Computed values

1. In-Ga-Zn oxide (amorphous, 3:2:1 metal atomic ratio), In atom (with a share of the trapped electrons; neighbours O at 2.09, 2.13 and 2.20 Å; nearest metal In at 2.93 Å; 4.35 Å from the defect) at an O vacancy holding one H (charge -1; as H on metal; the missing O was bonded to 2 In and 1 Ga; nearest metals Ga at 1.9 Å, In at 2.3 Å, In at 2.3 Å, In at 3.3 Å and In at 3.5 Å): LAK on r2SCAN geometries (remark: such values missed their lab check, which had only other elements; a learned potential made the glass; it may ionize in a larger cell; metals trap two of the electrons, and in HSE06 such forms are almost never as stable as charge +1) indium-115 quadrupolar coupling C_Q -364 MHz, EFG asymmetry parameter η 0.47
2. amorphous In-Zn oxide (In:Zn = 1:1), In atom (bonded to 5 O; 3.67 Å from the defect) at an O vacancy with one H 3.6 Å away (charge -1; as H on metal; the missing O was bonded to 1 In and 3 Zn; the metals nearest to the vacant site are In at 2.0 Å, Zn at 2.1 Å, In at 2.4 Å, In at 2.6 Å and Zn at 3.1 Å): HSE06 on r2SCAN geometries (remark: such values missed their lab check, which had only other elements; a learned potential made the glass; it may ionize in a larger cell; metals trap two of the electrons, and in HSE06 such forms are almost never as stable as charge +1) indium-115 quadrupolar coupling C_Q -182 MHz
3. In-Ga-Zn oxide (amorphous, 2:1:3 metal atomic ratio), In atom (neighbours O at 2.03, 2.05, 2.07 and 2.12 Å; nearest metal In at 3.11 Å; 2.44 Å from the defect) at an O vacancy (charge +2; the missing O was bonded to 2 In and 1 Zn; nearest metals Zn at 2.1 Å, In at 2.4 Å, In at 2.8 Å, Zn at 3.1 Å and Zn at 3.1 Å): r2SCAN (remark: such values missed their lab check, which had only other elements; a learned potential made the glass; includes a lasting rearrangement of the glass) indium-115 quadrupolar coupling C_Q -285 MHz, EFG asymmetry parameter η 0.40
4. In-Ga-O in the amorphous phase (In:Ga at. ratio 2:1), In atom (bonded to 6 O at 2.12 to 2.63 Å), quenched structure 3, no defects: r2SCAN (remark: such values missed their lab check, which had only other elements; a learned potential made the glass) indium-115 quadrupolar coupling C_Q -194 MHz, EFG asymmetry parameter η 0.87
5. amorphous In-Zn oxide (In:Zn = 2:1), In atom (bonded to 6 O; 3.81 Å from the defect) at interstitial H (charge -1; as H on metal; nearest metals Zn at 1.7 Å, In at 1.9 Å, Zn at 2.8 Å, Zn at 3.0 Å and Zn at 3.4 Å): LAK on r2SCAN geometries (remark: such values missed their lab check, which had only other elements; a learned potential made the glass; usually not the lowest form at this charge; includes a lasting rearrangement of the glass) indium-115 quadrupolar coupling C_Q -169 MHz
6. In-Ga-Zn oxide (amorphous, 4:1:1 metal atomic ratio), In atom (bonded to 4 O; 3.21 Å from the defect) at an O vacancy holding one H (charge -1; as H on metal; the missing O was bonded to 1 In and 2 Ga; nearest metals Ga at 1.6 Å, In at 1.7 Å, Ga at 2.1 Å, In at 3.5 Å and In at 3.6 Å): LAK on r2SCAN geometries (remark: such values missed their lab check, which had only other elements; a learned potential made the glass; it may ionize in a larger cell; metals trap two of the electrons, and in HSE06 such forms are almost never as stable as charge +1; the sign means little, as η is near 1) indium-115 quadrupolar coupling C_Q 119 MHz
7. In-Ga-O in the amorphous phase (In:Ga at. ratio 1:1), In atom (bonded to 5 O; 3.73 Å from the defect) at an O vacancy with one H 2.1 Å away (charge -1; as H on metal; the missing O was bonded to 2 In and 1 Ga; the metals nearest to the vacant site are Ga at 1.6 Å, In at 2.0 Å, In at 2.2 Å, In at 3.7 Å and Ga at 3.7 Å): LAK on r2SCAN geometries (remark: such values missed their lab check, which had only other elements; a learned potential made the glass; it may ionize in a larger cell; metals trap two of the electrons, and in HSE06 such forms are almost never as stable as charge +1) indium-115 quadrupolar coupling C_Q 233 MHz
8. amorphous In-Ga-Zn oxide (In:Ga:Zn = 5:1:6), In atom (bonded to 6 O; 2.78 Å from the defect) at interstitial H (charge +1; as a hydroxyl; nearest metals In at 2.6 Å, Zn at 2.7 Å, In at 2.8 Å, In at 2.8 Å and Ga at 2.9 Å): HSE06 on r2SCAN geometries (remark: such values missed their lab check, which had only other elements; a learned potential made the glass; the sign means little, as η is near 1) indium-115 quadrupolar coupling C_Q 223 MHz
9. amorphous In-Ga-Zn oxide (In:Ga:Zn = 2:1:2), In atom (bonded to 6 O at 2.10 to 2.56 Å), defect-free, quenched sample 6: r2SCAN (remark: such values missed their lab check, which had only other elements; a learned potential made the glass) indium-115 quadrupolar coupling C_Q 225 MHz, EFG asymmetry parameter η 0.30
10. In-Ga-Zn oxide (amorphous, 10:1:1 metal atomic ratio), In atom (bonded to 6 O; 2.65 Å from the defect) at two interstitial H from a split H2 (charge 0; as one H on metal and a hydroxyl; the metals nearest to either H are In at 1.9 Å, In at 2.0 Å, In at 2.5 Å, In at 2.6 Å and In at 2.7 Å): r2SCAN (remark: such values missed their lab check, which had only other elements; a learned potential made the glass) indium-115 quadrupolar coupling C_Q -210 MHz, EFG asymmetry parameter η 0.66
11. In-Ga-O in the amorphous phase (In:Ga at. ratio 3:1), In atom (bonded to 5 O at 2.01 to 2.19 Å), quenched structure 7, no defects: HSE06 on r2SCAN geometries (remark: such values missed their lab check, which had only other elements; a learned potential made the glass) indium-115 quadrupolar coupling C_Q -93 MHz
12. In-Ga-Zn oxide (amorphous, 3:1:1 metal atomic ratio), In atom (bonded to 6 O at 2.05 to 2.36 Å), quenched structure 7, no defects: HSE06 on r2SCAN geometries (remark: such values missed their lab check, which had only other elements; a learned potential made the glass) indium-115 quadrupolar coupling C_Q 301 MHz
13. In-Zn-O in the amorphous phase (In:Zn at. ratio 1:3), In atom (bonded to 6 O at 2.05 to 2.47 Å), quenched structure 5, no defects: HSE06 on r2SCAN geometries (remark: such values missed their lab check, which had only other elements; a learned potential made the glass) indium-115 quadrupolar coupling C_Q -368 MHz
14. In-Ga-Zn oxide (amorphous, 5:1:3 metal atomic ratio), In atom (bonded to 5 O; to 6 O without the defect; 2.45 Å from the defect) at interstitial H (charge +1; as a hydroxyl; nearest metals In at 2.5 Å, Ga at 2.5 Å, Zn at 2.9 Å, In at 2.9 Å and In at 3.1 Å): r2SCAN (remark: such values missed their lab check, which had only other elements; a learned potential made the glass; includes a lasting rearrangement of the glass) indium-115 quadrupolar coupling C_Q 263 MHz, EFG asymmetry parameter η 0.63
15. amorphous InGaZnO4 with a low mass density of 5.24 g cm⁻³, In atom (bonded to 5 O; 3.59 Å from the defect) at an O vacancy holding one H (charge -1; as H on metal; the missing O was bonded to 1 In, 1 Ga and 1 Zn; nearest metals Ga at 1.5 Å, Zn at 1.7 Å, In at 2.3 Å, Zn at 3.0 Å and Zn at 3.3 Å): r2SCAN (remark: such values missed their lab check, which had only other elements; a learned potential made the glass; it may ionize in a larger cell; metals trap two of the electrons, and in HSE06 such forms are almost never as stable as charge +1; the sign means little, as η is near 1) indium-115 quadrupolar coupling C_Q -191 MHz, EFG asymmetry parameter η 0.99
16. In-Ga-Zn oxide (amorphous, 4:2:3 metal atomic ratio), In atom (neighbours O at 2.10, 2.13, 2.15, 2.15 and 2.20 Å; nearest metal Zn at 3.24 Å; 2.14 Å from the defect) at an O vacancy (charge +2; the missing O was bonded to 2 In, 1 Ga and 1 Zn; nearest metals In at 2.1 Å, Zn at 2.3 Å, Ga at 2.5 Å, In at 2.7 Å and In at 3.4 Å): HSE06 on r2SCAN geometries (remark: such values missed their lab check, which had only other elements; a learned potential made the glass) indium-115 quadrupolar coupling C_Q 256 MHz, EFG asymmetry parameter η 0.20
17. In-Ga-O in the amorphous phase (In:Ga at. ratio 1:2), In atom (bonded to 6 O; 3.02 Å from the defect) at interstitial H (charge +1; as a hydroxyl; nearest metals Ga at 2.4 Å, In at 2.6 Å, In at 2.7 Å, In at 3.0 Å and Ga at 3.1 Å): LAK on r2SCAN geometries (remark: such values missed their lab check, which had only other elements; a learned potential made the glass) indium-115 quadrupolar coupling C_Q 281 MHz
18. In-Ga-Zn oxide (amorphous, 2:3:1 metal atomic ratio), In atom (bonded to 6 O; 3.97 Å from the defect) at an O vacancy with one H 4.2 Å away (charge -1; as H on metal; the missing O was bonded to 2 In and 2 Ga; the metals nearest to the vacant site are In at 1.6 Å, Zn at 1.8 Å, Ga at 1.9 Å, Ga at 3.1 Å and Ga at 3.6 Å): r2SCAN (remark: such values missed their lab check, which had only other elements; a learned potential made the glass; it may ionize in a larger cell; metals trap two of the electrons, and in HSE06 such forms are almost never as stable as charge +1) indium-115 quadrupolar coupling C_Q -216 MHz, EFG asymmetry parameter η 0.74
19. In2O3 in the amorphous phase, In atom (bonded to 6 O; 3.22 Å from the defect) at an O vacancy holding two H (charge 0; as two H on metals; the missing O was bonded to 3 In; nearest metals In at 2.2 Å, In at 2.3 Å, In at 2.4 Å, In at 3.2 Å and In at 3.2 Å): LAK on r2SCAN geometries (remark: such values missed their lab check, which had only other elements; a learned potential made the glass) indium-115 quadrupolar coupling C_Q 269 MHz
20. In-Zn-O in the amorphous phase (In:Zn at. ratio 1:2), In atom (bonded to 5 O; 2.91 Å from the defect) at interstitial H (charge -1; as H on metal; nearest metals Zn at 1.7 Å, Zn at 1.8 Å, In at 2.9 Å, Zn at 3.0 Å and Zn at 3.2 Å): LAK on r2SCAN geometries (remark: such values missed their lab check, which had only other elements; a learned potential made the glass; usually not the lowest form at this charge) indium-115 quadrupolar coupling C_Q -179 MHz
21. In-Zn-O in the amorphous phase (In:Zn at. ratio 1:5), In atom (with a share of the trapped electrons; neighbours O at 2.15, 2.20, 2.22 and 2.28 Å; nearest metal Zn at 2.74 Å; 2.74 Å from the defect) at an O vacancy holding one H (charge -1; as H on metal; the missing O was bonded to 1 In and 3 Zn; nearest metals Zn at 1.8 Å, Zn at 2.0 Å, Zn at 2.2 Å, In at 2.7 Å and Zn at 3.0 Å): LAK on r2SCAN geometries (remark: such values missed their lab check, which had only other elements; a learned potential made the glass; it may ionize in a larger cell; metals trap two of the electrons, and in HSE06 such forms are almost never as stable as charge +1; includes a lasting rearrangement of the glass) indium-115 quadrupolar coupling C_Q 132 MHz, EFG asymmetry parameter η 0.83
22. In-Zn-O in the amorphous phase (In:Zn at. ratio 5:1), In atom (bonded to 5 O; 2.68 Å from the defect) at interstitial H (charge -1; as a hydroxyl; nearest metals Zn at 2.5 Å, In at 2.7 Å, In at 2.9 Å, In at 2.9 Å and In at 3.1 Å): LAK on r2SCAN geometries (remark: such values missed their lab check, which had only other elements; a learned potential made the glass; it may ionize in a larger cell; metals trap two of the electrons, and in HSE06 such forms are almost never as stable as charge +1; includes a lasting rearrangement of the glass) indium-115 quadrupolar coupling C_Q 317 MHz
23. In-Ga-Zn oxide (amorphous, 1:1:4 metal atomic ratio), In atom (bonded to 5 O at 2.10 to 2.24 Å), quenched structure 6, no defects: HSE06 on r2SCAN geometries (remark: such values missed their lab check, which had only other elements; a learned potential made the glass) indium-115 quadrupolar coupling C_Q -107 MHz
24. amorphous In-Ga-Zn oxide (In:Ga:Zn = 3:1:2), In atom (bonded to 6 O; 2.63 Å from the defect) at interstitial H (charge -1; as a hydroxyl; nearest metals Ga at 2.3 Å, Zn at 2.5 Å, In at 2.6 Å, In at 2.8 Å and Zn at 2.8 Å): HSE06 on r2SCAN geometries (remark: such values missed their lab check, which had only other elements; a learned potential made the glass; it may ionize in a larger cell; metals trap two of the electrons, and in HSE06 such forms are almost never as stable as charge +1) indium-115 quadrupolar coupling C_Q -155 MHz
25. In-Ga-Zn oxide (amorphous, 2:1:1 metal atomic ratio), In atom (bonded to 4 O and 1 H; to 6 O without the defect; 1.85 Å from the defect) at an O vacancy holding one H (charge -1; as H on metal; the missing O was bonded to 3 In and 1 Zn; nearest metals Zn at 1.7 Å, In at 1.9 Å, In at 2.0 Å, In at 2.4 Å and Ga at 3.7 Å): r2SCAN (remark: such values missed their lab check, which had only other elements; a learned potential made the glass; it may ionize in a larger cell; metals trap two of the electrons, and in HSE06 such forms are almost never as stable as charge +1) indium-115 quadrupolar coupling C_Q -103 MHz, EFG asymmetry parameter η 0.43
26. In-Ga-O in the amorphous phase (In:Ga at. ratio 1:5), In atom (bonded to 5 O; to 6 O without the defect; 2.30 Å from the defect) at an O vacancy (charge +2; the missing O was bonded to 1 In and 2 Ga; nearest metals Ga at 2.2 Å, In at 2.3 Å, Ga at 2.7 Å, Ga at 2.9 Å and Ga at 3.3 Å): LAK on r2SCAN geometries (remark: such values missed their lab check, which had only other elements; a learned potential made the glass) indium-115 quadrupolar coupling C_Q 204 MHz